{"compound": "5-layer stack of H-MoTe2 in AbA CaC AbA BcB CaC stacking", "system": "site letters run upward through the stack, cations lowercase and anions uppercase", "method": "DFT-LDA", "remark": "not checked against measurements; the LDA lacks long-range dispersion", "per-interface interlayer cohesive energy [meV/Å^2]": 13.63}
{"compound": "parallel-stacked bilayer MoS2 along the AbA BcB → AbA CaC sliding path", "system": "biaxial strain ε = -2%, site order: bottom to top, uppercase = anion", "method": "optB86b-vdW", "remark": "not checked against measurements; this method probably binds layers somewhat too strongly", "interlayer BE [meV/Å^2]": 25.30, "energy barrier to lateral sliding of the layers [meV per unit cell]": 14.10, "areal sliding energy barrier [meV/Å^2]": 1.696}
{"compound": "a 4-layer stack of GaSe in AbbA CaaC AbbA BccB stacking", "system": "sites lettered from the bottom, anions in capitals", "method": "rev-vdW-DF2", "remark": "not checked against measurements; sensitive to the choice of valence shells", "per-interface interlayer cohesive energy [meV/Å^2]": 15.64}
{"compound": "a 4-layer stack of GaS in AbbA CaaC AbbA BaaB stacking", "system": "sites lettered from the bottom, anions in capitals", "method": "rev-vdW-DF2", "remark": "not checked against measurements; this method probably binds layers somewhat too strongly", "per-interface interlayer cohesive energy [meV/Å^2]": 15.85}
{"compound": "8-layer 3R-WSe2 (AbA BcB CaC AbA BcB CaC AbA BcB)", "system": "site letters run upward through the stack, cations lowercase and anions uppercase", "method": "rev-vdW-DF2", "remark": "not checked against measurements; sensitive to the choice of valence shells", "per-interface interlayer cohesive energy [meV/Å^2]": 22.52}
{"compound": "α-In2Se3-prototype Al2Te3 bilayer (top layer fourfold side down, bottom layer fourfold side up) sliding from AcBbA BcCaB to AcBbA CaAbC", "system": "site letters run upward through the stack, cations lowercase and anions uppercase", "method": "DFT-LDA", "remark": "not checked against measurements; the LDA lacks long-range dispersion", "interlayer BE [meV/Å^2]": 9.29}
{"compound": "PtSSe (Se-Pt-S from the bottom) on SnS2 bilayer as its top layer slides from the AbC AcB into the AbC BaC stacking", "system": "stacking sequence read from the bottom up, capital letters denote anions, lattice-matched by strain", "method": "r2SCAN+rVV10", "remark": "not checked against measurements", "interlayer binding energy density in AbC AcB stacking [meV/Å^2]": 16.99, "interlayer sliding barrier, starting from the AbC AcB stacking [meV per unit cell]": 20.90, "areal energy barrier to sliding, leaving the AbC AcB stacking configuration [meV/Å^2]": 1.832, "interlayer sliding barrier, starting from the AbC BaC stacking [meV per unit cell]": 9.88, "peak interlayer shear stress out of AbC AcB stacking [MPa]": 386}
{"compound": "stack of α-In2Se3 (fourfold side down), α-In2Se3 (fourfold side down) and α-In2Se3 (fourfold side up) (bottom to top) in AbBcA CaAbC BaCcB stacking", "system": "site letters run upward through the stack, cations lowercase and anions uppercase", "method": "optB86b-vdW", "remark": "not checked against measurements; rough, as the gap is nearly or fully closed; sensitive to the choice of valence shells", "per-interface interlayer cohesive energy [meV/Å^2]": 19.84}
{"compound": "bilayer of GaSe-type Ga2SeTe (Te-Ga-Ga-Se from the bottom) on SnSe2 sliding from AbC AccA to AbC BaaB stacking", "system": "stacking sequence read from the bottom up, capital letters denote anions, lattice-matched by strain", "method": "DFT-LDA", "remark": "not checked against measurements; rough, as the gap is nearly or fully closed; the LDA lacks long-range dispersion", "interlayer binding energy (in AbC AccA stacking) [meV/Å²]": 12.92}
{"compound": "6-layer stack of BN in Ab Ca Ab Bc Ab Bc stacking", "system": "site letters run upward through the stack, cations lowercase and anions uppercase", "method": "optB86b-vdW", "remark": "not checked against measurements; this method probably binds layers somewhat too strongly", "per-interface interlayer cohesive energy [meV/Å^2]": 25.67}
{"compound": "polar α-In2Se3-type monolayer Ga2Se3 carrying a GaSe-type InS monolayer on top", "system": "(1×1)/(1×1) supercell, polar-layer lattice strained to fit, out-of-plane dipole of the polar layer away from the GaSe-type InS on its sixfold side", "method": "optB86b-vdW", "remark": "not checked against measurements; sensitive to the choice of valence shells", "interlayer BE [meV/Å^2]": 19.91, "vdW gap d_vdW (atomic plane to atomic plane) [angstrom]": 2.950}